Formula, Symmetry, Case, Theory, Remark, Result
tetragonal (P42/nmc) HfO2 with Y on 6.25% of the cation sites and W on 3.12% of the cation sites, -, "stress-free, one quasi-random Hf29Y2WO64 cell", r²SCAN+rVV10, "the tetragonal cell is distorted, and is tetragonal only on average", mean Bader charge of Y 2.26 e; mean Bader charge of Hf 2.74 e; mean Bader charge of W 3.10 e; mean Bader charge of O -1.36 e
sinoite (disilicon dinitride oxide), -, "B(Si)-C(N) associate, q = 0", r2SCAN, such values missed their lab check; the frozen core may make Si's shifts 10 to 20% too large, initial-state Si 2p binding-energy shift from the perfect crystal (mean over 2 atoms 2.4 Å from the defect's centre) -0.06 eV; initial-state Si 2p binding-energy shift from the perfect crystal (one atom 2.9 Å from the defect's centre) -0.10 eV; initial-state Si 2p binding-energy shift from the perfect crystal (one atom 3.0 Å from the defect's centre) -0.10 eV; initial-state Si 2p binding-energy shift from the perfect crystal (mean over 2 atoms 3.5 Å from the defect's centre) -0.31 eV
reaction Cu(CF3C(O)CC(CF3)O)(hfac)* → Cu(hfac)* + CF3C(O)CC(CF3)O* on Al/Cu-terminated η2-CuAl(001) (axes b < c < a), -, hfac: hexafluoroacetylacetonate, rev-vdW-DF2, this method puts whole depositions too far uphill, reaction energy (each species adsorbed separately) -0.63 eV
gallium antimonide (GaSb), "F-43m, cubic", "Sb recoil, PKA bonded to 4 Ga, 144-atom supercell, T = 0 K, recoil about 3° off [111] and 68° from the direction to a bonded neighbor, impact parameter 2.3 Å with the Ga atom 4.5 Å ahead, single trajectory at a PKA energy of 11.9 eV", r²SCAN molecular dynamics, -, potential energy over the perfect crystal's (at 7.8 fs) 0.41 eV; potential energy over the perfect crystal's (at 10.44 fs) 0.66 eV; potential energy over the perfect crystal's (at 15.8 fs) 1.21 eV; potential energy over the perfect crystal's (at 24.12 fs) 1.95 eV; potential energy over the perfect crystal's (at 35.7 fs) 2.80 eV; potential energy over the perfect crystal's (at 51.2 fs) 4.53 eV
LaAlO3 with an amorphous structure, -, "reaction Al-O + H2O → Al-OH + H-O of one molecule with one Al-O bond, at one 1.76 Å bond picked for a low transition state and for a low product, with the attacked Al bonded to 4 O, and the leaving O to 2 Al and 1 La at angles of 95° and 121° to the bond", PBE0-D3(BJ) on r²SCAN+rVV10 geometries, "barely checked against measurements; a learned potential made the glass; other bonds change too; probably about 0.2 eV too low, to judge by coupled cluster on molecules; the search is unsure in glasses with a metal; includes the molecule's move from another atom, where it may react more easily; next to no barrier is left with zero-point energy; the attacked bond doesn't fully break", activation barrier (from the molecule's lowest state beside the bond) 0.08 eV
amorphous InGaZnO_x (In/Ga/Zn molar ratio 2/3/1), -, "O atom (bonded to 2 Ga and 1 Zn; 2.45 Å from the defect) at an O vacancy holding one H (charge -1; as H on metal; the missing O was bonded to 1 In, 2 Ga and 1 Zn; nearest metals In at 1.6 Å, Ga at 2.0 Å, Ga at 2.1 Å, Zn at 2.7 Å and Ga at 3.5 Å)", HSE06 on r²SCAN geometries, "such values missed their lab check; a learned potential made the glass; it may ionize in a larger cell; metals trap two of the electrons, and in HSE06 such forms are almost never as stable as charge +1", quadrupole coupling C_Q of ¹⁷O 4.94 MHz
GeS2 with an amorphous structure, -, "reaction Ge-S + H2 → Ge-H + H-S of one molecule with one Ge-S bond, one bond chosen for product stability, 2.14 Å long, coordination 3 S at the attacked Ge and 2 Ge at the leaving S, angle at that S 104°", r²SCAN+rVV10, not checked against measurements; a learned potential made the glass, energy of the molecule beside the bond before it reacts (relative to the free gas and the empty glass) -0.09 eV
freestanding (210)-oriented antipolar Pbca ZrO2 thin film with a thickness of 12 cation layers, -, "indexed with a = 10.1 Å, b = 5.3 Å, c = 5.1 Å, no adsorbates", one-shot HSE06 on r²SCAN+rVV10 orbitals and geometries, not checked against measurements; the k-mesh can miss a band edge, "electron affinity (from the bulk band edge, mean of both faces) 1.44 eV"
surface reaction CH3CH2I* → CH2CH2I* + H* over Ru(0001) in the presence of 2.5 adsorbed acac groups per nm², -, "1.59 nm² cell, acac: acetylacetonate", rev-vdW-DF2, "this method missed its lab check on clean surfaces' barriers; the barrier may be too high, as the path starts above the reactants' lowest state; the clean surface's cell may differ in width; the clean surface's value is doubtful", "energy of the transition state less that on the clean surface, both relative to the gas 1.93 eV"
MnCl2 surface with (10-14) orientation, -, "reaction Mn(OH)* + Cl* → Mn vacancy + MnCl(OH)(g) at a top Mn atom (originally bonded to 5 Cl), cell area 1.58 nm²", rev-vdW-DF2//r²SCAN+rVV10, not checked against measurements, desorption energy of the etch product 2.72 eV
monoclinic hafnium oxide, "P21/c, monoclinic", "Sc(Hf)-V(O) associate, 4-fold Hf-coordinated O site, mean distance 2.20 Å, total magnetic moment 1 μB for q = 0 and 0 μB for q = -1, metastable configuration for q = 0", DD-r²SCAN + one-dimensional multiphonon theory with HSE06 coupling, "such values missed their lab check badly, and real capture can be far faster", direct multiphonon capture cross-section at 300 K (electron capture at charge 0) 5.2e-18 cm²
gas-phase dissociation Ti(C5Me5)H3⁻ → TiH3 + C5Me5⁻, -, -, ωB97M-V//ωB97X-D3(BJ), not checked against measurements, dissociation energy at 0 K 3.63 eV
anatase TiO2(001) hydroxylated to 4.7 terminal OH groups/nm², -, "surface Ti atom (bonded to 5 O, and to O of the adsorbate; 1.5 Å below the adsorbate-free surface's top heavy atom) beside the adsorbed product of the step O-Ti(OtBu)3* + H2O → O-Ti(OH)(OtBu)2* + tBuOH (earlier: Ti(OtBu)4 binds at O-H and loses OtBu as tBuOH), surface coverage 0.78 nm⁻²", PBEsol ΔSCF on r²SCAN+rVV10 geometries, "its lab check passed, but had no case like this; the real surface's full reconstruction is left out; the product may have lower forms; less sure for a transition metal in a compound", core-level Ti 2p3/2 binding-energy shift (relative to the substrate's own line) -0.09 eV
abstraction reaction WOF4 + SiCl3 → WOF3 + SiCl3F in the gas phase, -, -, ωB97X-D3(BJ), -, W-F distance (reacting bond in the first reactant) 1.85 Å; W-F Mayer bond order (reacting bond in the first reactant) 1.02; Hirshfeld charge on the W in the first reactant 1.01 e
c-Si (Fd-3m) at a substitutional V doping level of 3.9×10²⁰ cm⁻³ (atomic fraction 0.781%), -, "regularly spaced neutral dopants, constrained to the pristine r2SCAN cell, no SO coupling", r2SCAN, not checked against measurements; its carriers are neither clearly free nor bound, share of the conduction band edge on V 4.4 %; spin splitting of the conduction band edge (minority minus majority) -0.015 eV
"bare Rh(111) following fluorine adsorption, 12.1 × 10¹⁴ cm⁻² F added", -, "removal of one surface atom as Rh(g), cell area 0.75 nm²", RPBE//r²SCAN+rVV10, "not checked against measurements; a rebuilt layer, which a real surface needn't reach; an upper bound; r2SCAN+rVV10's magnetism here may be an artefact", "removal energy (at the easiest site found, with any ligands taken from the surface) 5.05 eV"
a-InGaO (In:Ga = 2:1), -, metal with a share of the trapped electrons at an O vacancy (charge 0), LAK on r²SCAN geometries, "such values missed their lab check, which had only other elements; a learned potential made the glass; some sites may ionize in a larger cell; some sites aren't minima in HSE06; some sites include a lasting rearrangement of the glass", size of the quadrupole coupling C_Q of ¹¹⁵In (mean over the 19 sites where it's bonded to 5 O) 186 MHz
magnesium oxide (MgO), -, "Rh(Mg) center, total magnetic moment 1 μB for q = +2 and 0 μB for q = +1", HSE06, such values missed their lab check, emission width at 0 K (electron capture at charge +2) 0.69 eV
single W adatom on Ru-substituted Cu(100) (Ru in 1/4 of the top layer), -, -, PBEsol, "the same calculation in r2SCAN+rVV10 missed its lab check on metal adatoms; a lower site may have been missed; the adatom is metastable, as it's lower once it enters or rearranges the surface; the added element's arrangement is assumed", adsorption energy from the free atom (negative if bound) -6.466 eV
4H-silicon carbide, -, "Ga(Si)-V(C) associate, 4H, q = -1, sites: C (4 Si at 1.89 Å) and Si (4 C at 1.89–1.90 Å)", r2SCAN, the vacancy's electrons may be shared out unevenly, Bader charge of Si (one atom 2.2 Å from the defect's centre) 1.80 e; Bader charge of Si (one atom 2.3 Å from the defect's centre) 1.94 e; Bader charge of Si (one atom 2.4 Å from the defect's centre) 1.95 e; Bader charge of C (mean over 3 atoms 2.5 Å from the defect's centre) -2.53 e; Bader charge of Si (one atom 2.9 Å from the defect's centre) 2.78 e; Bader charge of C (mean over 2 atoms 3.1 Å from the defect's centre) -2.67 e
interstitial O near the interface of GeO2 on Ge(001), -, "1.2 Å into the Ge from interface 1, bonded to 2 Ge at charge 0, bonded to 2 Ge at charge -2", TASK, one site in one model; one charge is only metastable; the defect moves or rebonds away from this site; not converged with the cell's size; the same calculation in HSE06 missed its lab check, transition level above valence band of Ge (0/-2) 0.86 eV
aluminum nitride (AlN), -, "B(Al)-Hf(Al) associate, charge +1, atom: Hf with 5 N at 2.02 to 2.87 Å, part of the defect", HSE06 ΔSCF on r²SCAN geometries, "such values missed their lab check, which had only other elements; the frozen core may make Hf's shifts 10 to 20% too large", core-level Hf 4f binding-energy shift (relative to Hf on Al's site at charge +1) -0.01 eV
prereaction complex for gas-phase formation of HfClF3 and HCl from HfCl2F2 and HF by protonolysis, -, S = 0, PBE0-D3(BJ)//ωB97X-D3(BJ), not checked against measurements, enthalpy at 298 K relative to the separated reactants -31.1 kJ/mol
β-Si3N4(0001) surface terminated with 6.0 F and 6.0 NH per nm², -, "ligand transfer F* + SiCl(CH3)3 → Cl* + SiF(CH3)3, which hands Cl to a top Si atom (originally bonded to 3 N and 1 F), cell area 1.50 nm²", r²SCAN+rVV10, -, Bader charge of the reacting F atom at the transition state -0.92 e; Bader charge of the reacting Cl atom at the transition state -0.73 e
Al(N(CH3)2)F(ad) dissociation to AlF(ad) + N(CH3)2(ad) over Ni2Al3(10-11) with Al termination, -, -, harmonic transition-state theory on rev-vdW-DF2, this method missed its lab check on barriers, "log10 of the forward rate constant in s⁻¹ (200 °C) 4.9; log10 of the forward rate constant in s⁻¹ (300 °C) 6.3; log10 of the forward rate constant in s⁻¹ (400 °C) 7.3; log10 of the backward rate constant in s⁻¹ (300 °C, per site at unit coverages) 4.3"
amorphous InGaZnO_x (In/Ga/Zn molar ratio 1/1/2), -, "Zn atom (neighbours O at 1.90, 1.95 and 2.08 Å; H at 1.61 Å; nearest metal In at 3.21 Å; 1.61 Å from the defect) at interstitial H (charge -1; as H on metal; nearest metals Zn at 1.6 Å, Ga at 1.8 Å, Zn at 2.9 Å, Ga at 3.0 Å and Ga at 3.3 Å)", LAK on r²SCAN geometries, such values missed their lab check; a learned potential made the glass; usually not the lowest form at this charge; includes a lasting rearrangement of the glass, quadrupole coupling C_Q of ⁶⁷Zn 19.4 MHz; field-gradient asymmetry η 0.76
"freestanding Hf0.5Zr0.5O2 membrane with (001) faces and 6 cation layers, derived from the polar oIII polymorph (Pca2_1)", -, "polar axis along c, alternating Hf/Zr layers, uptake of 3 H2O per 26 Å² on each face, face polarity labels taken from the as-cut slab", r²SCAN+rVV10, "not checked against measurements; the film left that phase as it relaxed, and what it became depends on the search", "excess energy per surface area (mean of both faces, relative to the crystal and free H2O at 0 K) -0.517 J/m²; energy relative to the bulk monoclinic (P21/c) phase and free H2O at 0 K -102.9 meV per cation"
O_i at the SiO2/GaN interface for both polarities of GaN, -, "0.2 Å into the GaN from interface 1, the Ga face, (0001), of GaN against SiO2, bonded to 4 Ga at charge +2, bonded to 3 Ga at charge -2", HSE06, one site in one model; not converged with the cell's size; its depth differs with its charge; this method missed its lab check; includes rebonding, mass-weighted displacement ΔQ between the charge states (0/-1) 17.9 amu^½ Å
gas-phase ligand exchange MoH2Cp2 + Al(N(CH3)2)3 → MoH(N(CH3)2)Cp2 + AlH(N(CH3)2)2, -, -, transition-state theory with Eckart tunneling on PBE0-D3(BJ)//ωB97X-D3(BJ), not checked against measurements, "log10 of the rate constant in cm³ molecule⁻¹ s⁻¹ (100 °C, high-pressure limit) -30.5; log10 of the rate constant in cm³ molecule⁻¹ s⁻¹ (200 °C, high-pressure limit) -27.6; log10 of the rate constant in cm³ molecule⁻¹ s⁻¹ (300 °C, high-pressure limit) -25.7; log10 of the rate constant in cm³ molecule⁻¹ s⁻¹ (400 °C, high-pressure limit) -24.3"
Sn-doped tetragonal ZrO2 (P42/nmc) with 6.25% of the cation sites substituted, -, "film constrained in plane to the (111) net of the polar phase, biaxially strained by +2%, own lowest-energy orientation, alloy modeled by one Zr30Sn2O64 SQS", r2SCAN, "the same calculation in r2SCAN+rVV10 missed its lab check; the tetragonal cell is distorted, and is tetragonal only on average", "mean static permittivity (at fixed strain) 62.3; static permittivity normal to the film (at fixed strain, with its fourfold axis at about 55° to the film's normal) 31.0; lowest principal static permittivity (at fixed strain) 17.9; middle principal static permittivity (at fixed strain) 39.8; highest principal static permittivity (at fixed strain) 129.2"
"silicon dangling bond with two Si neighbors and one O neighbor, near the interface between Si(001) and HfSiO4", -, "0.7 Å into the Si from interface 1, the upper (001) face of Si against HfSiO4, total charge 0, reaction: among the atoms of Si• + HCl, a step that breaks O-Hf and O-H and forms Si-H and Si-Cl", r2SCAN, "one path at one site in one model; a more direct path may be much lower; the start was held apart, and is no minimum; not checked against measurements", forward barrier 0.40 eV
N vacancy with added 2 F near the interface of pseudomorphic Al0.25Ga0.75N on GaN(0001), -, "1.6 Å inside GaN from interface 1, Al0.25Ga0.75N/GaN on the (0001) Ga face", HSE06, one site in one model; shallow levels aren't counted, stable charge across the gap of GaN 1 e